HfTeSe (P21/m)
functional: r2SCAN+rVV10
electric field gradient V_zz at Se: 1.05 ×10²¹ V/m²
Se quadrupolar asymmetry parameter η_Q: 0.23